Simulation summary

Within PET-OMat-S (machine-learned potential), MgPbSSe (P-6m2) (remark: without LO-TO splitting) is found to have a highest Γ-point phonon frequency of 338 cm^-1.
A neutral Se vacancy defect (next to 1 Al and 1 Ga) in AlGa3In4Se8 (P-42m, no. 111) (32-atom supercell, referenced to the pure elements) was studied in HSE06 (remark: doubtful: it includes the strain energy of another functional's geometry), where its energy of formation equals 2.51 eV.
A substitutional S impurity at the Te site in HgCu2SiSe2Te2 (C2, no. 5) (substitution level 1/8) was studied in r²SCAN, where its energy of substitution equals -0.55 eV.
A substitutional Ni impurity at the Zn site in wurtzite zinc sulfide (P6_3mc, no. 186) (substitution level 1/18) was studied in TM, where its net spin magnetisation per cell equals 2 μB and its largest atomic spin magnetic moment equals 1.316 μB.
Within r²SCAN, a substitutional Ga impurity at the Ta site in B-tantalum pentoxide (with 25% gallium) is found to have a net spin magnetisation per cell of 2 μB and a largest atomic spin magnetic moment of 0.777 μB.
A neutral Hf vacancy (12-fold site) in Hf6FeNi (C2/m) (32-atom cell, from the pure elements) was studied in HSE06 (remark: doubtful: it includes the strain energy of another functional's geometry), where its energy of formation equals 2.57 eV.
Within MEAM (force field), a NiCo4(001) slab (Immm, no. 71) (slab thickness = 12.2 Å) is found to have a specific surface energy of 1.91 J/m2.
Sn3SiO8 (Immm, no. 71) was studied in r²SCAN, where its average electron effective mass equals 0.25 m_0.
Within HSE06, a (100) slab of Pt2HfScSr (ca. 9 Å thick) is found to have a calculated bandgap of 0.00 eV.
PtIrBa6 (R-3, no. 148) was studied in r²SCAN, where its volume per atom equals 48.8 Å³ per atom.
A (10-11) slab of SnFe3Ge (~8 Å thick, indexed on the ordered crystal's axes, outermost Fe replaced by Os) was studied in BLYP, where its electron work function equals 4.10 eV.
a PdPt5(110) slab (P4/mmm, no. 123) (slab thickness = 3.9 Å) was studied in GAM (remark: doubtful: it includes the strain energy of another functional's geometry), where its specific surface energy equals 1.59 J/m2.